Relaxed structures from a DFT study of the reaction SiH2I2* → SiHI2* + H* on Si-terminated IrSi(011) (axes b < a < c) precovered with 5.1 F per nm²

They can include metastable forms and reference structures, such as a clean host or a free molecule. Learned potentials proposed many of the starting structures, and made any amorphous part.

A slab (F8Ir48Si48), relaxed in rev-vdW-DF2 with the first 48 atoms held:
104
Lattice="13.176 0 0 -5.5698 11.9409 0 0 0 25" pbc="T T F"
Si 6.923 2.416 6
Si -0.296 2.818 6
Si 2.237 5.401 6
Si 8.194 5.803 6
Si -2.449 8.386 6
Si 3.507 8.788 6
Si 6.04 11.371 6
Si -1.179 11.774 6
Ir 0.398 0.6 6.788
Ir 4.62 2.107 6.788
Ir 8.888 3.585 6.788
Ir -0.066 5.092 6.788
Ir 4.201 6.571 6.788
Ir 8.423 8.078 6.788
Ir -0.485 9.556 6.788
Ir 3.737 11.063 6.788
Ir 6.696 0.194 7.05
Ir 10.963 1.672 7.05
Ir 2.009 3.179 7.05
Ir 6.277 4.657 7.05
Ir -2.677 6.164 7.05
Ir 1.59 7.643 7.05
Ir 5.812 9.15 7.05
Ir -3.096 10.628 7.05
Si 2.703 0.961 7.837
Si 8.66 1.364 7.837
Si 11.193 3.947 7.837
Si 3.973 4.349 7.837
Si 6.506 6.932 7.837
Si -0.713 7.334 7.837
Si 1.82 9.917 7.837
Si 7.777 10.319 7.837
Si 12.434 0.724 8.916
Si 5.215 1.126 8.916
Si 7.747 3.709 8.916
Si 0.528 4.111 8.916
Si 3.061 6.694 8.916
Si 9.018 7.096 8.916
Si -1.625 9.68 8.916
Si 4.331 10.082 8.916
Ir 10.131 0.415 9.704
Ir 1.222 1.894 9.704
Ir 5.444 3.401 9.704
Ir 9.712 4.879 9.704
Ir 0.758 6.386 9.704
Ir 5.025 7.864 9.704
Ir -3.929 9.371 9.704
Ir 0.339 10.849 9.704
Ir 7.506 1.5 9.879
Ir -1.372 2.958 9.879
Ir 2.82 4.486 9.879
Ir 7.117 5.944 9.879
Ir -1.867 7.47 9.878
Ir 2.431 8.929 9.879
Ir 6.623 10.455 9.878
Ir -2.255 11.914 9.879
Si 3.505 2.267 10.7
Si 9.503 2.642 10.701
Si -1.181 5.252 10.7
Si 4.817 5.627 10.702
Si 7.308 8.237 10.7
Si 0.131 8.612 10.701
Si 2.622 11.223 10.7
Si -4.556 11.598 10.7
Si 0.124 2.085 11.931
Si 6.081 2.488 11.931
Si 8.614 5.07 11.93
Si 1.395 5.472 11.931
Si 3.927 8.055 11.93
Si -3.293 8.457 11.93
Si -0.758 11.04 11.93
Si 5.197 11.443 11.931
Ir 6.848 0.257 12.48
Ir 10.955 1.838 12.481
Ir 2.161 3.242 12.479
Ir 6.268 4.823 12.482
Ir -2.526 6.227 12.48
Ir 1.582 7.808 12.481
Ir 5.964 9.212 12.479
Ir -3.105 10.792 12.478
Ir 4.157 1.304 12.711
Ir 8.355 2.828 12.713
Ir -0.529 4.29 12.712
Ir 3.668 5.812 12.713
Ir 7.96 7.275 12.712
Ir -1.019 8.797 12.712
Ir 3.274 10.26 12.712
Ir 7.471 11.783 12.711
Si 9.047 0.611 13.585
Si 1.857 0.994 13.584
Si 4.36 3.596 13.585
Si 10.346 3.981 13.585
Si -0.326 6.581 13.585
Si 5.659 6.966 13.586
Si 8.164 9.567 13.584
Si 0.973 9.95 13.585
F 9.21 0.584 15.182
F 1.763 1.129 15.18
F 4.522 3.569 15.182
F 10.254 4.119 15.182
F -0.164 6.556 15.182
F 5.565 7.105 15.182
F 8.328 9.542 15.18
F 0.879 10.088 15.181
